Compound	Space group	Case	Theory	Result
Hf2Ta2C3	C2/m	(201) surface	r²SCAN	surface energy 2.59 J/m²
Os1 Sb2 Zr6	No. 189	-	the Boltzmann equation for a metal (on r2SCAN's electron-phonon coupling, with PBEsol's spin-orbit correction)	mean free path of electrons at 300 K in r2SCAN, with any correction for spin-orbit coupling 1.4 nm; phonon-limited resistivity at 300 K in r2SCAN, with any correction for spin-orbit coupling 166.98 μΩ cm; resistivity at 300 K of a square wire 8 nm wide in r2SCAN, with any correction for spin-orbit coupling 87.4 μΩ cm; Drude lifetime of the electrons at 300 K in r2SCAN, with any correction for spin-orbit coupling 3.6 fs; ratio of the highest to the lowest resistivity by direction 4.13; phonon-limited resistivity at 300 K along the best direction 82.61 μΩ cm
HfZrTaW3	R3m	(11-20) surface	r²SCAN	surface energy 3.00 J/m²
LiNbO3-type ZnTiO3	No. 161	element: Zn	r2SCAN+U, harmonic	root-mean-square displacement of Zn along one axis at 298 K by r2SCAN+U 0.083 Å
C1 La3 Sb1	No. 63	-	r²SCAN	volume 28.3 Å³ per atom
As1 Cu1 In2 Te2	No. 44	(010) face	r2SCAN+rVV10	surface energy 0.45 J/m²
Br3 O2 Rb7	No. 139	-	r2SCAN+rVV10	density 3.56 g/cm³; energy above competing phases 17 meV/atom; cohesive energy 2.88 eV/atom
Ti6MoCo5	Immm	-	r²SCAN	width of the hyperbolic range of photon energy 0.00 eV; chroma C* 2; lightness L* 79; redness a* 1; yellowness b* -2; least plasma energy over polarisations 3.27 eV